Computed values

β-gallia, gallium vacancy adjacent to nitrogen on the oxygen site (V_Ga–N_O), on the Ga site with 4 O neighbours at a mean 1.84 Å and the O site with 3 Ga neighbours at a mean 1.87 Å, net spin 1 μB at charge -1 and 0 μB at charge -2, in a metastable form at charge -1
functional: r²SCAN
remark: one charge is never the lowest (negative U); such values missed their lab check
effective phonon energy (charge -1, along the -1/-2 configuration coordinate): 29 meV
relaxation energy (charge -2, from the geometry of charge -1): 1.65 eV
Huang Rhys factor (charge -2, from the geometry of charge -1): 43
effective phonon energy (charge -2, along the -1/-2 configuration coordinate): 35 meV

aqueous conversion of [Bi(C10H12N2O8)(H2O)2]⁻ (dodecahedral, singlet, ligand bound by 2 amine N and 4 carboxyl O) to [Bi(C10H12N2O8)]⁻ (octahedral, singlet, ligand bound by 2 amine N and 4 carboxyl O), balanced by liquid water; ligand, in any protonation state: ethylenediaminetetraacetate
functional: PBE0-D3(BJ)/SMD//B3LYP-D4 with no outer waters
remark: not checked against measurements
standard Gibbs energy change at 25 °C: -17.7 kJ/mol

Al2SbAs (space group P-4m2), Sn on Sb's site, an ordered alloy, in the growth that favours it most, with chemical potentials relative to the elements of 0 eV for Sn and -0.48 eV for Sb
functional: r2SCAN+rVV10 with HSE06 band edges
remark: the defect may not keep this charge in a larger cell; not checked against measurements
formation energy with Fermi level at valence band top (charge +3): 1.72 eV
formation energy with Fermi level at valence band top (charge +2): 1.16 eV

a-In–Ga–Zn–O with cation ratio In:Ga:Zn = 2:3:1, In atom (bonded to 5 O and 1 H; to 6 O without the defect; 2.44 Å from the defect) at interstitial H (charge -1; as H on metal; nearest metals Zn at 1.7 Å, Zn at 2.0 Å, In at 2.4 Å, In at 2.8 Å and Ga at 3.6 Å)
functional: r²SCAN
remark: such values missed their lab check, which had only other elements; a learned potential made the glass; usually not the lowest form at this charge; includes a lasting rearrangement of the glass
quadrupole coupling C_Q of ¹¹⁵In: 192 MHz
field-gradient asymmetry η: 0.47